Within r²SCAN on HSE06 geometries, the point defect Mg_Si in 3C-SiC (space group #216) (3C polytype, charge 0, spin 1, about C3v symmetry, nucleus: Si with 4 C at 1.86 to 1.89 Å, 1.86 Å from the atom with the most spin, mean of 6 alike) (remark: the isotropic part lacks core polarization) is found to have an isotropic HFCC of ²⁹Si of 10.3 MHz and a b(²⁹Si) (A∥ = a + 2b) of -0.59 MHz.
Zn_Si–S_Si in diamond cubic Si (charge +1, spin 1/2, about Cs symmetry, nucleus: Si with 3 Si at 2.33 to 2.35 Å and 1 Zn at 2.34 Å, 3.97 Å from the atom with the most spin) was studied in PBEsol on HSE06 geometries (remark: probably depends on the cell's size; rough, as it's sensitive to the k-mesh; the isotropic part lacks core polarization), where its isotropic HFCC of ²⁹Si equals 5.23 MHz and its b(²⁹Si) (A∥ = a + 2b) equals -1.34 MHz.